Relaxed structures from a DFT study of the reaction O-ZnCl* + H2O → O-Zn(OH)* + HCl (co-reactant's ligand exchange; following O-H* + ZnCl2 → O-ZnCl* + HCl; the grafted Zn is bonded to one O and one OH of the surface) on hydroxylated wurtzite ZnO(0001), with 5.6 bridging OH per nm²

They can include metastable forms, forms that only their symmetry keeps from distorting, and reference structures, such as a clean host or a free molecule. Many lattices were held, and may come from another functional. Learned potentials proposed many of the starting structures, and made any amorphous part.

A slab (1 Cl, 13 H, 55 O and 49 Zn atoms), relaxed in r2SCAN+rVV10 with the first 54 atoms held:
118
Lattice="11.174 0 0 -5.587 9.677 0 0 0 27.5" pbc="T T F"
H 0.863 1.576 6
H 6.45 1.576 6
H 0.863 4.802 6
H 6.45 4.801 6
H 0.863 8.027 6
H 6.45 8.027 6
O 0.86 1.577 6.964
O 6.447 1.577 6.964
O 3.672 3.197 6.997
O 9.259 3.197 6.997
O 0.86 4.803 6.964
O 6.447 4.803 6.964
O -1.915 6.423 6.997
O 3.672 6.423 6.997
O 0.86 8.028 6.964
O 6.447 8.029 6.964
O -1.915 9.648 6.997
O 3.672 9.649 6.997
Zn 4.475 1.585 7.592
Zn 10.062 1.585 7.592
Zn 1.898 3.19 7.625
Zn 7.486 3.19 7.625
Zn -1.112 4.81 7.592
Zn 4.475 4.81 7.592
Zn -3.689 6.416 7.625
Zn 1.899 6.416 7.625
Zn -1.112 8.036 7.592
Zn 4.475 8.036 7.592
Zn -3.689 9.642 7.625
Zn 1.898 9.642 7.625
O 4.606 1.587 9.586
O 10.193 1.587 9.586
O 1.751 3.179 9.559
O 7.339 3.179 9.559
O -0.981 4.812 9.586
O 4.606 4.812 9.586
O 1.752 6.405 9.559
O 7.339 6.405 9.559
O -0.981 8.038 9.586
O 4.606 8.038 9.586
O -3.836 9.63 9.559
O 1.751 9.63 9.559
Zn 3.638 3.2 10.166
Zn 9.225 3.2 10.166
Zn -1.949 6.425 10.166
Zn 3.638 6.425 10.166
Zn -1.949 9.651 10.166
Zn 3.638 9.651 10.166
Zn 0.864 1.565 10.272
Zn 6.451 1.565 10.272
Zn 0.864 4.791 10.272
Zn 6.451 4.79 10.272
Zn 0.864 8.016 10.272
Zn 6.451 8.016 10.272
O 3.624 3.224 12.138
O 9.178 3.237 12.131
O -1.966 6.386 12.126
O -2.006 9.655 12.117
O 3.578 9.66 12.146
O 0.873 1.545 12.226
O 6.473 1.533 12.22
O 6.444 4.776 12.223
O 3.613 6.444 12.177
O 6.459 8.011 12.233
O 0.884 8.064 12.213
O 0.886 4.796 12.252
Zn 4.569 1.579 12.698
Zn 10.12 1.612 12.684
Zn -1.033 8.033 12.67
Zn 4.562 8.087 12.747
Zn -1.023 4.803 12.814
Zn 4.568 4.822 12.783
Zn 1.808 3.15 12.878
Zn 7.357 3.154 12.909
Zn 7.389 6.379 12.891
Zn 1.756 6.46 12.887
Zn -3.793 9.613 12.93
Zn 1.784 9.634 13.045
O 4.507 1.593 14.614
O 10.126 1.701 14.605
O -1.088 8.034 14.568
O 4.57 8.153 14.727
O -0.946 4.781 14.781
O 4.559 4.894 14.769
O 7.391 6.335 14.846
O 1.825 3.08 14.879
O 7.332 3.089 14.874
O 1.766 6.504 14.907
O -3.792 9.577 14.953
O 1.816 9.617 15.036
Zn 3.673 6.534 15.163
Zn 0.944 4.79 15.334
Zn -1.863 9.637 15.32
Zn 9.307 0.115 15.435
Zn 0.729 1.505 15.424
Zn 3.731 3.199 15.415
Zn 9.191 3.216 15.399
Zn -1.92 6.468 15.434
Zn 6.405 7.941 15.484
Zn 6.239 1.523 15.618
Zn 6.393 4.682 15.579
Zn 0.537 7.973 15.731
O 5.267 3.115 16.734
O -0.349 9.649 16.712
O 10.685 0.735 16.889
O -0.673 6.727 16.932
O 5.772 7.086 17.136
O 7.405 5.225 17.342
O -1.598 3.366 17.379
H 11.065 0.139 17.543
Zn -0.657 5.001 17.504
H 6.756 6.01 17.518
H -1.083 2.562 17.575
H -0.51 9.472 17.644
H 5.076 3.095 17.676
Cl 1.625 4.388 17.676
H 5.294 7.564 17.817
H 7.336 4.558 18.033

A slab (1 Cl, 13 H, 55 O and 49 Zn atoms), relaxed in r2SCAN+rVV10 with the first 54 atoms held:
118
Lattice="11.174 0 0 -5.587 9.677 0 0 0 27.5" pbc="T T F"
H 0.863 1.576 6
H 6.45 1.576 6
H 0.863 4.802 6
H 6.45 4.801 6
H 0.863 8.027 6
H 6.45 8.027 6
O 0.86 1.577 6.964
O 6.447 1.577 6.964
O 3.672 3.197 6.997
O 9.259 3.197 6.997
O 0.86 4.803 6.964
O 6.447 4.803 6.964
O -1.915 6.423 6.997
O 3.672 6.423 6.997
O 0.86 8.028 6.964
O 6.447 8.029 6.964
O -1.915 9.648 6.997
O 3.672 9.649 6.997
Zn 4.475 1.585 7.592
Zn 10.062 1.585 7.592
Zn 1.898 3.19 7.625
Zn 7.486 3.19 7.625
Zn -1.112 4.81 7.592
Zn 4.475 4.81 7.592
Zn -3.689 6.416 7.625
Zn 1.899 6.416 7.625
Zn -1.112 8.036 7.592
Zn 4.475 8.036 7.592
Zn -3.689 9.642 7.625
Zn 1.898 9.642 7.625
O 4.606 1.587 9.586
O 10.193 1.587 9.586
O 1.751 3.179 9.559
O 7.339 3.179 9.559
O -0.981 4.812 9.586
O 4.606 4.812 9.586
O 1.752 6.405 9.559
O 7.339 6.405 9.559
O -0.981 8.038 9.586
O 4.606 8.038 9.586
O -3.836 9.63 9.559
O 1.751 9.63 9.559
Zn 3.638 3.2 10.166
Zn 9.225 3.2 10.166
Zn -1.949 6.425 10.166
Zn 3.638 6.425 10.166
Zn -1.949 9.651 10.166
Zn 3.638 9.651 10.166
Zn 0.864 1.565 10.272
Zn 6.451 1.565 10.272
Zn 0.864 4.791 10.272
Zn 6.451 4.79 10.272
Zn 0.864 8.016 10.272
Zn 6.451 8.016 10.272
O 3.601 3.214 12.138
O 9.161 3.222 12.133
O -1.93 6.391 12.115
O -2.015 9.67 12.118
O 0.877 1.546 12.236
O 6.473 1.539 12.23
O 0.893 4.775 12.233
O 6.436 4.772 12.21
O 3.606 6.46 12.189
O 6.468 8.007 12.241
O 0.894 8.07 12.207
O 3.594 9.645 12.158
Zn 4.566 1.586 12.711
Zn 10.125 1.609 12.694
Zn 4.555 4.81 12.748
Zn -1.023 8.056 12.652
Zn -1.009 4.783 12.786
Zn 7.416 6.362 12.835
Zn 4.582 8.086 12.777
Zn 1.796 3.153 12.937
Zn 7.343 3.166 12.938
Zn 1.72 6.439 12.871
Zn -3.794 9.615 12.951
Zn 1.791 9.636 13.044
O -1.061 8.109 14.544
O 4.505 1.631 14.632
O 10.127 1.677 14.616
O -0.934 4.744 14.732
O 4.511 4.905 14.72
O 7.506 6.264 14.772
O 4.632 8.098 14.809
O 1.801 3.095 14.94
O 7.283 3.168 14.909
O 1.708 6.49 14.884
Zn 3.587 6.531 15.022
O -3.802 9.535 14.989
O 1.84 9.627 15.038
Zn -1.815 6.468 15.321
Zn -1.868 9.672 15.334
Zn 3.714 3.228 15.423
Zn 9.175 3.215 15.355
Zn 9.33 0.09 15.465
Zn 0.728 1.491 15.463
Zn 0.874 4.812 15.504
Zn 6.487 7.81 15.467
Zn 6.251 1.572 15.618
Zn 6.31 4.798 15.627
Zn 0.556 8.024 15.719
O 5.256 0.048 16.71
O 5.271 3.256 16.75
O -0.591 6.709 16.819
O 10.677 0.695 16.903
O 6.245 6.457 16.991
O -1.712 3.339 17.329
H -1.169 2.558 17.536
H 11.007 0.132 17.611
H 5.494 6.517 17.593
H 5.098 3.265 17.696
Zn -0.936 5.098 17.657
H -0.465 9.595 17.654
Cl 1.392 4.351 17.793
H 7.598 5.925 17.989
H 8.03 4.488 18.415
O -2.893 5.42 18.511

A slab (1 Cl, 13 H, 55 O and 49 Zn atoms), relaxed in r2SCAN+rVV10 with the first 54 atoms held:
118
Lattice="11.174 0 0 -5.587 9.677 0 0 0 27.5" pbc="T T F"
H 0.863 1.576 6
H 6.45 1.576 6
H 0.863 4.802 6
H 6.45 4.801 6
H 0.863 8.027 6
H 6.45 8.027 6
O 0.86 1.577 6.964
O 6.447 1.577 6.964
O 3.672 3.197 6.997
O 9.259 3.197 6.997
O 0.86 4.803 6.964
O 6.447 4.803 6.964
O -1.915 6.423 6.997
O 3.672 6.423 6.997
O 0.86 8.028 6.964
O 6.447 8.029 6.964
O -1.915 9.648 6.997
O 3.672 9.649 6.997
Zn 4.475 1.585 7.592
Zn 10.062 1.585 7.592
Zn 1.898 3.19 7.625
Zn 7.486 3.19 7.625
Zn -1.112 4.81 7.592
Zn 4.475 4.81 7.592
Zn -3.689 6.416 7.625
Zn 1.899 6.416 7.625
Zn -1.112 8.036 7.592
Zn 4.475 8.036 7.592
Zn -3.689 9.642 7.625
Zn 1.898 9.642 7.625
O 4.606 1.587 9.586
O 10.193 1.587 9.586
O 1.751 3.179 9.559
O 7.339 3.179 9.559
O -0.981 4.812 9.586
O 4.606 4.812 9.586
O 1.752 6.405 9.559
O 7.339 6.405 9.559
O -0.981 8.038 9.586
O 4.606 8.038 9.586
O -3.836 9.63 9.559
O 1.751 9.63 9.559
Zn 3.638 3.2 10.166
Zn 9.225 3.2 10.166
Zn -1.949 6.425 10.166
Zn 3.638 6.425 10.166
Zn -1.949 9.651 10.166
Zn 3.638 9.651 10.166
Zn 0.864 1.565 10.272
Zn 6.451 1.565 10.272
Zn 0.864 4.791 10.272
Zn 6.451 4.79 10.272
Zn 0.864 8.016 10.272
Zn 6.451 8.016 10.272
O 9.147 3.17 12.114
O -1.932 6.397 12.114
O 3.607 6.455 12.146
O -2.002 9.647 12.141
O 6.437 1.551 12.223
O 3.58 3.217 12.161
O 0.898 4.788 12.229
O 6.431 4.794 12.205
O 0.889 8.088 12.212
O 3.628 9.613 12.153
O 0.916 1.581 12.254
O 6.453 8.014 12.251
Zn 4.538 1.596 12.739
Zn 10.154 1.58 12.669
Zn -1.02 4.753 12.698
Zn -1.013 8.039 12.686
Zn 4.54 4.833 12.76
Zn 7.413 6.375 12.84
Zn 7.323 3.179 12.899
Zn 1.767 6.45 12.86
Zn 4.562 8.022 12.851
Zn -3.799 9.615 12.945
Zn 1.787 3.204 13.011
Zn 1.823 9.673 12.971
O 10.179 1.607 14.59
O -1.007 4.618 14.614
O -1.032 8.013 14.619
O 4.447 1.611 14.676
O 4.508 4.917 14.698
O 7.54 6.282 14.781
O 1.689 6.55 14.819
O 7.25 3.172 14.861
O 4.599 8.011 14.853
O 7.475 0.054 14.966
O -3.791 9.529 14.998
O 1.748 3.22 15.101
Zn 9.141 3.101 15.271
Zn -1.746 6.334 15.28
Zn -1.857 9.614 15.34
Zn 3.717 3.277 15.443
Zn 3.547 6.452 15.447
Zn 9.384 0.033 15.45
Zn 0.761 1.502 15.46
Zn 0.74 4.955 15.534
Zn 6.469 7.795 15.461
Zn 0.738 8.147 15.499
Zn 6.234 1.6 15.616
Zn 6.302 4.809 15.559
O 5.312 3.217 16.748
O -0.237 9.593 16.674
O -0.418 6.057 16.806
O 10.713 0.683 16.916
O 6.236 6.433 17.003
O 9.283 3.009 17.293
H -1.283 2.252 17.437
H 5.377 6.42 17.462
H 11.027 0.097 17.613
Zn -1.47 4.822 17.619
Cl 3.162 5.908 17.623
H -0.285 9.49 17.629
H 5.079 3.327 17.677
H 7.223 5.809 17.871
O 7.91 5.217 18.416
H 7.501 4.342 18.473

A slab (1 Cl, 13 H, 55 O and 49 Zn atoms), relaxed in r2SCAN+rVV10 with the first 54 atoms held:
118
Lattice="11.174 0 0 -5.587 9.677 0 0 0 27.5" pbc="T T F"
H 0.863 1.576 6
H 6.45 1.576 6
H 0.863 4.802 6
H 6.45 4.801 6
H 0.863 8.027 6
H 6.45 8.027 6
O 0.86 1.577 6.964
O 6.447 1.577 6.964
O 3.672 3.197 6.997
O 9.259 3.197 6.997
O 0.86 4.803 6.964
O 6.447 4.803 6.964
O -1.915 6.423 6.997
O 3.672 6.423 6.997
O 0.86 8.028 6.964
O 6.447 8.029 6.964
O -1.915 9.648 6.997
O 3.672 9.649 6.997
Zn 4.475 1.585 7.592
Zn 10.062 1.585 7.592
Zn 1.898 3.19 7.625
Zn 7.486 3.19 7.625
Zn -1.112 4.81 7.592
Zn 4.475 4.81 7.592
Zn -3.689 6.416 7.625
Zn 1.899 6.416 7.625
Zn -1.112 8.036 7.592
Zn 4.475 8.036 7.592
Zn -3.689 9.642 7.625
Zn 1.898 9.642 7.625
O 4.606 1.587 9.586
O 10.193 1.587 9.586
O 1.751 3.179 9.559
O 7.339 3.179 9.559
O -0.981 4.812 9.586
O 4.606 4.812 9.586
O 1.752 6.405 9.559
O 7.339 6.405 9.559
O -0.981 8.038 9.586
O 4.606 8.038 9.586
O -3.836 9.63 9.559
O 1.751 9.63 9.559
Zn 3.638 3.2 10.166
Zn 9.225 3.2 10.166
Zn -1.949 6.425 10.166
Zn 3.638 6.425 10.166
Zn -1.949 9.651 10.166
Zn 3.638 9.651 10.166
Zn 0.864 1.565 10.272
Zn 6.451 1.565 10.272
Zn 0.864 4.791 10.272
Zn 6.451 4.79 10.272
Zn 0.864 8.016 10.272
Zn 6.451 8.016 10.272
O 3.622 3.22 12.141
O 9.188 3.246 12.132
O -1.956 6.383 12.126
O -2.022 9.637 12.109
O 3.566 9.674 12.132
O 0.874 1.545 12.227
O 6.467 1.536 12.219
O 6.427 4.804 12.24
O 3.613 6.415 12.159
O 0.915 8.043 12.219
O 6.455 8.018 12.227
O 0.911 4.81 12.266
Zn -1.008 8.037 12.641
Zn 4.551 1.566 12.671
Zn 10.125 1.605 12.682
Zn 4.535 8.064 12.708
Zn -0.994 4.809 12.807
Zn 4.541 4.819 12.837
Zn 1.808 3.146 12.892
Zn 7.354 3.167 12.859
Zn 7.402 6.41 12.868
Zn -3.801 9.614 12.947
Zn 1.806 6.462 12.966
Zn 1.785 9.631 13.03
O -1.045 8.031 14.531
O 4.48 1.515 14.578
O 10.101 1.723 14.602
O 4.497 8.184 14.629
O 7.301 3.155 14.834
O -0.91 4.8 14.785
O 4.524 4.824 14.834
O 1.817 3.047 14.898
O 7.428 6.404 14.858
O 1.833 6.507 14.994
O -3.831 9.554 14.973
O 1.76 9.656 15.047
Zn 9.181 3.25 15.332
Zn 0.995 4.783 15.337
Zn 9.279 0.107 15.427
Zn 3.735 3.108 15.441
Zn 6.41 4.825 15.402
Zn -1.868 6.495 15.396
Zn -1.898 9.583 15.361
Zn 0.687 1.486 15.469
Zn 6.233 1.562 15.493
Zn 3.747 6.557 15.484
Zn 6.29 7.95 15.455
Zn 0.557 8.017 15.707
O 5.152 7.061 16.848
O 10.582 0.71 16.878
O 5.101 2.65 16.908
O -0.573 9.505 16.85
O -0.734 6.768 16.963
H 4.829 1.891 17.447
O -1.86 3.554 17.354
O 6.668 4.553 17.435
H 10.851 0.05 17.529
H 6.03 3.757 17.468
Zn -0.653 5.043 17.528
H 5.53 6.408 17.451
H -0.808 8.819 17.495
H 7.561 4.175 17.585
H -1.489 2.723 17.697
Cl 1.471 4.243 17.724

A slab (1 Cl, 13 H, 55 O and 49 Zn atoms), relaxed in r2SCAN+rVV10 with the first 54 atoms held:
118
Lattice="11.174 0 0 -5.587 9.677 0 0 0 27.5" pbc="T T F"
H 0.863 1.576 6
H 6.45 1.576 6
H 0.863 4.802 6
H 6.45 4.801 6
H 0.863 8.027 6
H 6.45 8.027 6
O 0.86 1.577 6.964
O 6.447 1.577 6.964
O 3.672 3.197 6.997
O 9.259 3.197 6.997
O 0.86 4.803 6.964
O 6.447 4.803 6.964
O -1.915 6.423 6.997
O 3.672 6.423 6.997
O 0.86 8.028 6.964
O 6.447 8.029 6.964
O -1.915 9.648 6.997
O 3.672 9.649 6.997
Zn 4.475 1.585 7.592
Zn 10.062 1.585 7.592
Zn 1.898 3.19 7.625
Zn 7.486 3.19 7.625
Zn -1.112 4.81 7.592
Zn 4.475 4.81 7.592
Zn -3.689 6.416 7.625
Zn 1.899 6.416 7.625
Zn -1.112 8.036 7.592
Zn 4.475 8.036 7.592
Zn -3.689 9.642 7.625
Zn 1.898 9.642 7.625
O 4.606 1.587 9.586
O 10.193 1.587 9.586
O 1.751 3.179 9.559
O 7.339 3.179 9.559
O -0.981 4.812 9.586
O 4.606 4.812 9.586
O 1.752 6.405 9.559
O 7.339 6.405 9.559
O -0.981 8.038 9.586
O 4.606 8.038 9.586
O -3.836 9.63 9.559
O 1.751 9.63 9.559
Zn 3.638 3.2 10.166
Zn 9.225 3.2 10.166
Zn -1.949 6.425 10.166
Zn 3.638 6.425 10.166
Zn -1.949 9.651 10.166
Zn 3.638 9.651 10.166
Zn 0.864 1.565 10.272
Zn 6.451 1.565 10.272
Zn 0.864 4.791 10.272
Zn 6.451 4.79 10.272
Zn 0.864 8.016 10.272
Zn 6.451 8.016 10.272
O 3.625 3.216 12.139
O 9.189 3.238 12.13
O -1.964 6.378 12.125
O -2.015 9.636 12.111
O 3.56 9.67 12.136
O 0.875 1.546 12.229
O 6.467 1.537 12.22
O 6.434 4.798 12.244
O 3.612 6.412 12.157
O 0.905 8.049 12.219
O 6.452 8.017 12.228
O 0.904 4.807 12.261
Zn 4.555 1.566 12.686
Zn 10.124 1.602 12.682
Zn -1.016 8.028 12.652
Zn 4.533 8.063 12.697
Zn -1.002 4.803 12.812
Zn 4.543 4.813 12.828
Zn 1.812 3.151 12.889
Zn 7.363 3.159 12.871
Zn 7.4 6.41 12.876
Zn 1.796 6.461 12.945
Zn -3.796 9.612 12.939
Zn 1.774 9.634 13.039
O -1.068 8.009 14.541
O 4.485 1.521 14.594
O 10.108 1.697 14.605
O 4.494 8.165 14.628
O 7.328 3.124 14.848
O -0.929 4.789 14.779
O 4.532 4.831 14.821
O 1.823 3.063 14.893
O 7.398 6.417 14.872
O 1.814 6.517 14.962
O -3.826 9.547 14.964
O 1.762 9.653 15.057
Zn 0.974 4.794 15.338
Zn 9.282 0.103 15.406
Zn 0.716 1.497 15.426
Zn 9.198 3.222 15.397
Zn 6.442 4.773 15.379
Zn -1.888 6.473 15.426
Zn 3.721 6.531 15.436
Zn 6.27 7.952 15.441
Zn -1.893 9.581 15.355
Zn 6.23 1.553 15.549
Zn 3.739 3.118 15.465
Zn 0.544 8 15.703
O -0.552 9.488 16.837
O 10.67 0.685 16.865
O 5.108 2.678 16.918
O 5.112 6.989 16.915
O -0.727 6.728 16.972
O -1.585 3.388 17.347
O 6.481 4.815 17.396
H 4.82 1.949 17.486
H 5.922 3.998 17.528
Zn -0.624 5.001 17.537
H 5.898 5.611 17.51
H -0.787 8.828 17.508
H 11.006 0.178 17.611
H -1.107 2.572 17.575
H 4.753 7.552 17.609
Cl 1.643 4.423 17.682

A slab (1 Cl, 13 H, 55 O and 49 Zn atoms), relaxed in r2SCAN+rVV10 with the first 54 atoms held:
118
Lattice="11.174 0 0 -5.587 9.677 0 0 0 27.5" pbc="T T F"
H 0.863 1.576 6
H 6.45 1.576 6
H 0.863 4.802 6
H 6.45 4.801 6
H 0.863 8.027 6
H 6.45 8.027 6
O 0.86 1.577 6.964
O 6.447 1.577 6.964
O 3.672 3.197 6.997
O 9.259 3.197 6.997
O 0.86 4.803 6.964
O 6.447 4.803 6.964
O -1.915 6.423 6.997
O 3.672 6.423 6.997
O 0.86 8.028 6.964
O 6.447 8.029 6.964
O -1.915 9.648 6.997
O 3.672 9.649 6.997
Zn 4.475 1.585 7.592
Zn 10.062 1.585 7.592
Zn 1.898 3.19 7.625
Zn 7.486 3.19 7.625
Zn -1.112 4.81 7.592
Zn 4.475 4.81 7.592
Zn -3.689 6.416 7.625
Zn 1.899 6.416 7.625
Zn -1.112 8.036 7.592
Zn 4.475 8.036 7.592
Zn -3.689 9.642 7.625
Zn 1.898 9.642 7.625
O 4.606 1.587 9.586
O 10.193 1.587 9.586
O 1.751 3.179 9.559
O 7.339 3.179 9.559
O -0.981 4.812 9.586
O 4.606 4.812 9.586
O 1.752 6.405 9.559
O 7.339 6.405 9.559
O -0.981 8.038 9.586
O 4.606 8.038 9.586
O -3.836 9.63 9.559
O 1.751 9.63 9.559
Zn 3.638 3.2 10.166
Zn 9.225 3.2 10.166
Zn -1.949 6.425 10.166
Zn 3.638 6.425 10.166
Zn -1.949 9.651 10.166
Zn 3.638 9.651 10.166
Zn 0.864 1.565 10.272
Zn 6.451 1.565 10.272
Zn 0.864 4.791 10.272
Zn 6.451 4.79 10.272
Zn 0.864 8.016 10.272
Zn 6.451 8.016 10.272
O 3.616 3.208 12.129
O 9.164 3.238 12.136
O -1.972 6.391 12.13
O 3.608 6.437 12.146
O -2.012 9.649 12.123
O 3.565 9.659 12.136
O 0.865 1.526 12.227
O 6.468 1.553 12.225
O 6.437 4.784 12.217
O 6.46 7.994 12.241
O 0.891 8.057 12.218
O 0.908 4.806 12.264
Zn 4.564 1.577 12.703
Zn 10.109 1.602 12.67
Zn -1.024 8.033 12.665
Zn 4.542 8.067 12.724
Zn -1.013 4.806 12.77
Zn 4.554 4.823 12.78
Zn 1.806 3.128 12.863
Zn 7.333 3.179 12.943
Zn 7.387 6.361 12.911
Zn 1.8 6.477 12.924
Zn -3.799 9.595 12.938
Zn 1.773 9.647 13.034
O 4.488 1.571 14.621
O 10.11 1.708 14.593
O -1.07 8.034 14.567
O -0.906 4.797 14.745
O 4.484 4.861 14.718
O 4.535 8.172 14.671
O 1.795 3.043 14.875
O 7.301 3.17 14.912
O 7.415 6.308 14.889
O 1.8 6.534 14.957
O -3.816 9.534 14.985
O 1.788 9.655 15.026
Zn 0.998 4.79 15.21
Zn 9.184 3.254 15.309
Zn -1.875 9.621 15.332
Zn 9.283 0.11 15.409
Zn 0.696 1.469 15.424
Zn 3.71 3.188 15.392
Zn -1.881 6.458 15.394
Zn 3.716 6.525 15.398
Zn 6.336 7.873 15.39
Zn 6.228 1.564 15.611
Zn 6.27 4.759 15.74
Zn 0.551 8.005 15.721
O 5.24 3.124 16.729
O 5.287 6.645 16.716
O -0.355 9.631 16.722
O 10.614 0.737 16.891
O -0.76 6.707 16.976
O -1.537 3.429 17.315
H -1.155 2.557 17.539
Zn -0.413 4.989 17.473
H 10.925 0.128 17.57
O 7.432 4.889 17.606
H -0.525 9.439 17.649
H 5.12 3.145 17.683
H 8.145 4.204 17.653
Cl 1.767 4.404 17.687
H -3.274 5.735 17.662
H 5.235 6.596 17.675

A slab (1 Cl, 13 H, 55 O and 49 Zn atoms), relaxed in r2SCAN+rVV10 with the first 54 atoms held:
118
Lattice="11.174 0 0 -5.587 9.677 0 0 0 27.5" pbc="T T F"
H 0.863 1.576 6
H 6.45 1.576 6
H 0.863 4.802 6
H 6.45 4.802 6
H 0.863 8.027 6
H 6.45 8.027 6
O 0.86 1.577 6.964
O 6.447 1.577 6.964
O 3.672 3.197 6.997
O 9.259 3.197 6.997
O 0.86 4.803 6.964
O 6.447 4.803 6.964
O -1.915 6.423 6.997
O 3.672 6.423 6.997
O 0.86 8.028 6.964
O 6.447 8.029 6.964
O -1.915 9.648 6.997
O 3.672 9.648 6.997
Zn 4.475 1.585 7.592
Zn 10.062 1.585 7.592
Zn 1.898 3.19 7.626
Zn 7.486 3.19 7.626
Zn -1.112 4.81 7.592
Zn 4.475 4.81 7.592
Zn -3.688 6.416 7.626
Zn 1.898 6.416 7.626
Zn -1.112 8.036 7.592
Zn 4.475 8.036 7.592
Zn -3.688 9.642 7.626
Zn 1.898 9.642 7.626
O 4.606 1.587 9.586
O 10.193 1.587 9.586
O 1.752 3.179 9.559
O 7.339 3.179 9.559
O -0.981 4.812 9.586
O 4.606 4.812 9.586
O 1.752 6.405 9.559
O 7.339 6.405 9.559
O -0.981 8.038 9.586
O 4.606 8.038 9.586
O -3.836 9.63 9.559
O 1.752 9.63 9.559
Zn 3.638 3.2 10.166
Zn 9.225 3.2 10.166
Zn -1.949 6.425 10.166
Zn 3.638 6.425 10.166
Zn -1.949 9.651 10.166
Zn 3.638 9.651 10.166
Zn 0.864 1.565 10.272
Zn 6.451 1.565 10.272
Zn 0.864 4.791 10.272
Zn 6.451 4.79 10.272
Zn 0.864 8.016 10.272
Zn 6.451 8.016 10.272
O 3.579 3.164 12.126
O 9.174 3.244 12.142
O -1.987 6.376 12.135
O -1.973 9.611 12.121
O 3.632 9.636 12.147
O 0.881 1.565 12.225
O 6.475 1.571 12.214
O 6.413 4.783 12.195
O 3.609 6.46 12.153
O 6.455 8.025 12.233
O 0.895 8.06 12.239
O 0.881 4.814 12.272
Zn 4.566 1.56 12.693
Zn 10.129 1.615 12.678
Zn 4.521 4.799 12.703
Zn -1.028 7.992 12.701
Zn -1.026 4.811 12.843
Zn 4.575 8.043 12.831
Zn 7.413 0.001 12.942
Zn 1.782 3.169 12.93
Zn 7.34 3.204 12.919
Zn 7.353 6.373 12.877
Zn 1.801 6.451 12.932
Zn -3.779 9.628 12.894
O 4.54 1.48 14.614
O 10.14 1.707 14.598
O 4.386 4.753 14.615
O -1.02 7.884 14.63
O -0.979 4.807 14.83
O 7.262 6.295 14.82
O 4.615 8.072 14.817
O 7.487 0.07 14.943
O 7.266 3.226 14.878
O -3.712 9.621 14.893
O 1.775 3.111 14.961
O 1.806 6.527 14.967
Zn 3.707 3.083 15.346
Zn 9.398 0.086 15.441
Zn 0.742 1.491 15.449
Zn 9.146 3.195 15.354
Zn 0.889 4.824 15.423
Zn -2.029 6.417 15.448
Zn 3.732 6.417 15.435
Zn 0.772 8.166 15.417
Zn -1.809 9.529 15.355
Zn 6.49 7.993 15.457
Zn 6.283 1.594 15.581
Zn 6.155 4.768 15.572
O 5.238 3.023 16.717
O -0.23 9.459 16.68
O 10.754 0.665 16.878
O 5.015 5.997 16.935
O 9.276 3.135 17.349
O -2.122 6.523 17.363
O -4.3 7.791 17.433
H 0.002 0.009 17.451
H -3.393 7.247 17.507
H -1.281 2.411 17.561
H 4.633 5.398 17.586
H 6.171 7.105 17.566
H -0.409 9.163 17.58
H 5.145 2.896 17.666
Zn -1.369 4.914 17.706
Cl 0.977 4.834 17.782

A slab (1 Cl, 11 H, 54 O and 49 Zn atoms), relaxed in r2SCAN+rVV10 with the first 54 atoms held:
115
Lattice="11.174 0 0 -5.587 9.677 0 0 0 27.5" pbc="T T F"
H 0.863 1.576 6
H 6.45 1.576 6
H 0.863 4.802 6
H 6.45 4.802 6
H 0.863 8.027 6
H 6.45 8.027 6
O 0.86 1.577 6.964
O 6.447 1.577 6.964
O 3.672 3.197 6.997
O 9.259 3.197 6.997
O 0.86 4.803 6.964
O 6.447 4.803 6.964
O -1.915 6.423 6.997
O 3.672 6.423 6.997
O 0.86 8.028 6.964
O 6.447 8.029 6.964
O -1.915 9.648 6.997
O 3.672 9.648 6.997
Zn 4.475 1.585 7.592
Zn 10.062 1.585 7.592
Zn 1.898 3.19 7.626
Zn 7.486 3.19 7.626
Zn -1.112 4.81 7.592
Zn 4.475 4.81 7.592
Zn -3.688 6.416 7.626
Zn 1.898 6.416 7.626
Zn -1.112 8.036 7.592
Zn 4.475 8.036 7.592
Zn -3.688 9.642 7.626
Zn 1.898 9.642 7.626
O 4.606 1.587 9.586
O 10.193 1.587 9.586
O 1.752 3.179 9.559
O 7.339 3.179 9.559
O -0.981 4.812 9.586
O 4.606 4.812 9.586
O 1.752 6.405 9.559
O 7.339 6.405 9.559
O -0.981 8.038 9.586
O 4.606 8.038 9.586
O -3.836 9.63 9.559
O 1.752 9.63 9.559
Zn 3.638 3.2 10.166
Zn 9.225 3.2 10.166
Zn -1.949 6.425 10.166
Zn 3.638 6.425 10.166
Zn -1.949 9.651 10.166
Zn 3.638 9.651 10.166
Zn 0.864 1.565 10.272
Zn 6.451 1.565 10.272
Zn 0.864 4.791 10.272
Zn 6.451 4.79 10.272
Zn 0.864 8.016 10.272
Zn 6.451 8.016 10.272
O 3.598 3.165 12.143
O 9.202 3.245 12.134
O -1.972 6.364 12.114
O -1.998 9.622 12.126
O 3.594 9.668 12.139
O 0.892 1.534 12.236
O 6.451 1.574 12.228
O 6.408 4.795 12.199
O 3.594 6.443 12.151
O 6.452 8.015 12.235
O 0.904 8.061 12.229
O 0.9 4.806 12.267
Zn 4.546 1.544 12.743
Zn 10.142 1.613 12.685
Zn 4.52 4.803 12.731
Zn -1.028 7.998 12.664
Zn 4.545 8.06 12.743
Zn -1.005 4.819 12.848
Zn 1.785 3.154 12.921
Zn 7.368 3.21 12.863
Zn 7.385 6.373 12.862
Zn 1.785 6.453 12.948
Zn -3.781 9.597 12.955
Zn 1.797 9.673 12.964
O 10.148 1.704 14.607
O -1.038 7.893 14.555
O 4.511 1.455 14.687
O 4.409 4.804 14.67
O 4.521 8.143 14.701
O 7.329 3.262 14.817
O -0.923 4.81 14.815
O 7.354 6.298 14.807
O 1.8 3.064 14.943
O 7.402 0.085 14.99
O 1.789 6.535 14.987
O -3.77 9.506 14.992
Zn 9.329 0.113 15.422
Zn 3.721 3.112 15.375
Zn 9.195 3.231 15.357
Zn 0.93 4.796 15.437
Zn 3.715 6.485 15.386
Zn 6.351 7.867 15.402
Zn -1.826 9.474 15.444
Zn 0.743 1.453 15.453
Zn 6.314 1.686 15.469
Zn 6.226 4.795 15.547
Zn -1.968 6.444 15.496
Zn 0.691 8.147 15.501
O 5.348 3.125 16.664
O 5.356 6.48 16.666
O 10.679 0.656 16.878
O -0.448 9.101 16.859
O -1.813 3.2 17.343
O -1.674 6.607 17.361
H -0.824 8.338 17.357
H -1.255 2.428 17.542
H 10.98 0.081 17.59
H 5.282 3.031 17.62
H 5.339 6.475 17.629
Zn -1.12 4.93 17.692
Cl 1.229 4.584 17.76
